Calculated properties

According to HSE06, electrons as charge carriers in half-Heusler NiTmSb has a thermopower at 600 K for a doping level of 1e+18 cm⁻³ of -22 μV K⁻¹, a thermopower at 600 K for a doping level of 1e+19 cm⁻³ of -397 μV K⁻¹, a thermopower at 600 K for a doping level of 1e+20 cm⁻³ of -262 μV K⁻¹ and a thermopower at 600 K for a doping level of 1e+21 cm⁻³ of -90 μV K⁻¹.
At the HSE06 + spin-orbit coupling level, electrons as charge carriers in SnCaSr2Se4 (P2/m) shows a thermopower at 600 K for a doping level of 1e+18 cm⁻³ of -573 μV K⁻¹, a thermopower at 600 K for a doping level of 1e+19 cm⁻³ of -380 μV K⁻¹, a thermopower at 600 K for a doping level of 1e+20 cm⁻³ of -212 μV K⁻¹ and a thermopower at 600 K for a doping level of 1e+21 cm⁻³ of -77 μV K⁻¹.
At the r2SCAN+rVV10 level, La3Se4 (I-43d) shows an average on-site IFC (La) of 79 N/m and an average on-site IFC (Se) of 83 N/m.
At the r2SCAN level, AgAl2 (P-3m1) shows an a-axis resistivity at 300 K of 4.2 uOhm cm and a resistivity ρc at T = 300 K of 7.3 uOhm cm.
At the r2SCAN level, CoGa2S4 (I-42m) (at 600 K) shows a κ_lat (a axis) of 8.3 W/(m·K), a b-direction phonon thermal conductivity kph of 8.3 W/(m·K) and a lattice thermal conductivity along the c axis of 7.7 W/(m·K).
According to r2SCAN+U and HSE06, Sr2CoSe2O6Cl2 (P21/c) has a static dielectric constant κ of 10.7.
At the r2SCAN level, InGeNbO6 (P42nm) (600 K) shows a frequency below which phonons contribute 50% of κL of 80 cm^-1 and a frequency below which phonons contribute 90% of κL of 228 cm^-1.
At the r2SCAN level, Ca3BN3 (P4/mmm) (300 K) shows a heat-carrier mean free path (median) of 19 nm, a median phonon group velocity (heat-carrying modes) of 3.6 km/s and a thermal-conductivity-weighted median phonon lifetime of 5.8 ps.
According to r2SCAN+U, SnMn2CaO6 (R3) has an upper limit of the phonon spectrum of 625 cm^-1, a highest Γ-point LO phonon wavenumber of 612 cm^-1, a phonon band center of 351 cm^-1, a Debye temp. (from avg. phonon frequency) of 673 K, a largest gap in the phonon spectrum of 27 cm^-1 and a zero-point energy correction of 65.2 meV atom⁻¹.
According to HSE06 + spin-orbit coupling, mobile holes (h⁺) in Ta3LaSr2O11 (Immm) has a thermopower at 300 K for a doping level of 1e+18 cm⁻³ of 629 μV K⁻¹, a thermopower at 300 K for a doping level of 1e+19 cm⁻³ of 431 μV K⁻¹, a thermopower at 300 K for a doping level of 1e+20 cm⁻³ of 238 μV K⁻¹ and a thermopower at 300 K for a doping level of 1e+21 cm⁻³ of 77 μV K⁻¹.
According to r2SCAN, ScGeTaO6 (P42nm) (600 K) has a heat-carrier mean free path (median) of 18 nm, a median phonon group velocity (heat-carrying modes) of 3.3 km/s and a thermal-conductivity-weighted median phonon lifetime of 4.8 ps.
At the HSE06 + spin-orbit coupling level, mobile holes (h⁺) in α-molybdenum trioxide (Pnma) shows a maximum power factor per unit relaxation time (PF/τ) at 300 K of 16 ×10¹⁰ W/(m K² s), a maximum power factor per unit relaxation time (PF/τ) at 600 K of 34 ×10¹⁰ W/(m K² s) and a maximum power factor per unit relaxation time (PF/τ) at 900 K of 51 ×10¹⁰ W/(m K² s).
According to r2SCAN + spin-orbit coupling, mobile holes (h⁺) in IrScGe (Pnma) (remark: The undoped crystal's own electrons and holes change the coefficient by 10 μV/K or more up to 10²¹ per cm³ at 300 K, up to 10²¹ at 600 K and up to 10²¹ at 900 K, and the second set's often at heavier doping and lower temperature too. Those values, of which some even have their sign reversed, hang on the overlap, and on giving electrons and holes the same relaxation time. HSE06 gives these bands no gap) has a thermopower at 900 K for a doping level of 1e+18 cm⁻³ of -5 μV K⁻¹, a thermopower at 900 K for a doping level of 1e+19 cm⁻³ of -5 μV K⁻¹, a thermopower at 900 K for a doping level of 1e+20 cm⁻³ of -4 μV K⁻¹ and a thermopower at 900 K for a doping level of 1e+21 cm⁻³ of 11 μV K⁻¹.
At the r2SCAN level, tetragonal BaTiO3 (P4mm) shows a maximum electronic contribution to the Pockels coefficient of 2.10 pm/V.
At the r2SCAN+rVV10 level, Cd2TeSe (P3m1) (300 K) shows a κ_lat (a axis) of 3.5 W/(m·K), a b-direction phonon thermal conductivity kph of 3.5 W/(m·K) and a lattice thermal conductivity along the c axis of 3.2 W/(m·K).
According to HSE06 + spin-orbit coupling, electrons as charge carriers in HgAg2SiTeS3 (Cm) has a thermopower at 300 K for a doping level of 1e+18 cm⁻³ of -294 μV K⁻¹, a thermopower at 300 K for a doping level of 1e+19 cm⁻³ of -121 μV K⁻¹ and a thermopower at 300 K for a doping level of 1e+20 cm⁻³ of -36 μV K⁻¹.
According to r2SCAN and r2SCAN+rVV10, C2H5KN3O3PS2 (P-1) has an electronic dielectric constant of 2.88, an ionic permittivity of 1.87, a refractive index n of 1.70, a double refraction of 0.124, a normal-incidence reflectance below the band gap of 0.067 and an electronic dipole polarizability of 20.2 Å³ per formula unit.
According to r2SCAN, CrLa3N5 (I4/mcm) has an axial strain εa (%) at a volume strain of 1% of 0.39 and a percent c-axis strain at 1% volumetric strain of 0.22.
According to r2SCAN + spin-orbit coupling, electrons as charge carriers in Ga4CaO7 (C2/c) has a thermopower at 600 K for a doping level of 1e+18 cm⁻³ of -457 μV K⁻¹, a thermopower at 600 K for a doping level of 1e+19 cm⁻³ of -263 μV K⁻¹ and a thermopower at 600 K for a doping level of 1e+20 cm⁻³ of -99 μV K⁻¹.
At the r2SCAN + spin-orbit coupling level, mobile holes (h⁺) in LiC5H3O2N4·2H2O (P1) (remark: The holes are so heavy that they may hop rather than move in bands, which the calculation assumes) shows a thermopower at 900 K for a doping level of 1e+18 cm⁻³ of 790 μV K⁻¹, a thermopower at 900 K for a doping level of 1e+19 cm⁻³ of 591 μV K⁻¹, a thermopower at 900 K for a doping level of 1e+20 cm⁻³ of 392 μV K⁻¹ and a thermopower at 900 K for a doping level of 1e+21 cm⁻³ of 188 μV K⁻¹.
According to HSE06 + spin-orbit coupling, mobile holes (h⁺) in HgGeS (P3m1) has a thermopower at 600 K for a doping level of 1e+18 cm⁻³ of 697 μV K⁻¹, a thermopower at 600 K for a doping level of 1e+19 cm⁻³ of 499 μV K⁻¹, a thermopower at 600 K for a doping level of 1e+20 cm⁻³ of 302 μV K⁻¹ and a thermopower at 600 K for a doping level of 1e+21 cm⁻³ of 122 μV K⁻¹.
According to HSE06 + spin-orbit coupling, Ge5Se4S (C2/m) has a σ/τ (undoped, best-conducting axis, 300 K) of 0.099 ×10¹⁸ per Ω m s, a σ/τ (undoped, best-conducting axis, 600 K) of 1.1 ×10¹⁸ per Ω m s, a σ/τ (undoped, best-conducting axis, 900 K) of 3.4 ×10¹⁸ per Ω m s, an electrical conductivity divided by relaxation time (undoped, second-best conducting axis, 300 K) of 0.094 ×10¹⁸ per Ω m s, an electrical conductivity divided by relaxation time (undoped, second-best conducting axis, 600 K) of 1.1 ×10¹⁸ per Ω m s and an electrical conductivity divided by relaxation time (undoped, second-best conducting axis, 900 K) of 3.4 ×10¹⁸ per Ω m s.
According to r2SCAN, Zn5Ba (Cmcm) has an rms vibrational amplitude of barium along a single axis at T = 0 K of 0.041 Å and an rms vibrational amplitude of zinc along a single axis at T = 0 K of 0.048 Å.
At the r2SCAN level, BaCuPO4F (P212121) shows an rms vibrational amplitude of barium along a single axis at T = 0 K of 0.039 Å, an rms vibrational amplitude of copper along a single axis at T = 0 K of 0.042 Å, an rms vibrational amplitude of phosphorus along a single axis at T = 0 K of 0.040 Å, an rms vibrational amplitude of oxygen along a single axis at T = 0 K of 0.060 Å and an rms vibrational amplitude of fluorine along a single axis at T = 0 K of 0.065 Å.